DFT results

1. parallel bilayer of BN with its upper layer shifted 5/12 of the cell's long diagonal from Ab Ab stacking, sites lettered from the bottom, anions in capitals, Ab Bc is at 1/3: r2SCAN+rVV10 (remark: not checked against measurements) energy relative to Ab Bc stacking 2.49 meV per unit cell, interlayer gap Δz between the interfacial atomic planes 3.313 angstrom, Δφ (electrostatic potential in vacuum, above minus below) 78.8 mV